DFT results

Within LDA, AgLi2IrH6 [P-3m1] (+1% biaxial strain parallel to (0001)) is found to have a theoretical bandgap of 1.8 eV.
Fe6Co [R-3m] (at 3 GPa) was studied in HSE06, where its theoretical bandgap equals 0.0 eV.